[r2SCAN meta-GGA] orthorhombic SiS2, 2 GPa: hole effective mass mh* harmonically averaged over directions = 1.163 m₀
[DFT (PBEsol)] AlVO4 [I41/a]: hole effective mass mh* harmonically averaged over directions = 1.510 m₀
[r2SCAN meta-GGA] ordered GeSe0.75S0.25 [Pc]: hole effective mass mh* harmonically averaged over directions = 0.508 m₀
[r2SCAN+D3(BJ)] KBiTi2O6 [C2/m], lattice fixed to that of KBiZr2O6: hole effective mass mh* harmonically averaged over directions = 0.724 m₀